| Crystal | Space group | Case | Theory | Result |
|---|---|---|---|---|
| PuSn2 | I41/amd, tetragonal | - | r²SCAN | shear modulus 29 GPa; Young's modulus 75 GPa |
| Ca6MoO8 | Fm-3m, cubic | (001) surface plane | r²SCAN+U | adsorption energy of NH3 on a metal or metalloid ion -0.70 eV |
| CuMg2V2O8 | P21/c, monoclinic | - | r²SCAN+U+rVV10 | bulk modulus 119 GPa |
| Pb3Bi2Te2Se4 | R-3m, rhombohedral | - | r²SCAN+rVV10 | bulk modulus 38 GPa |
| Th3SiBi2 | Fddd, orthorhombic | - | r²SCAN+rVV10 | energy of formation -0.81 eV per atom |
| divanadium carbide | Pbcn, orthorhombic | (100) surface plane, slab: large | r²SCAN | adsorption energy of Cl by r2SCAN -2.97 eV |
| Ba2Cu3VS6 | C2/c, monoclinic | Cu-site Ni | the study of a defect (r²SCAN, along one configuration coordinate) | defect's Huang-Rhys factor 9.0; room-temperature width of the acceptor's emission band 0.28 eV |
| Zn4Te3Se | P-43m, cubic | start: r²SCAN | GW (G0W0@r²SCAN) | calculated band gap 2.38 eV |
| Dy3Se2 | R-3m, rhombohedral | - | r²SCAN+rVV10 | energy of formation -1.64 eV per atom |
| SrAgP | P63/mmc, hexagonal | - | an optimally tuned hybrid with spin-orbit coupling | calculated band gap 0.82 eV |
| Zr4GeC2 | Cmcm, orthorhombic | - | r²SCAN | elongation of the equilibrium shape 1.09; flatness of the equilibrium shape 1.01; share of the equilibrium shape on its main form of face 50 %; mean surface energy of the equilibrium shape 1.869 J/m²; formation energy of a 5 nm particle -0.654 eV per atom; sphericity of the equilibrium shape 0.90 |
| Sc6FeAs2 | P-62m | - | GGA-PBEsol | density 4.62 g/cm³; energy above competing phases -4 meV/atom; states at Fermi level 1.17 per eV per atom |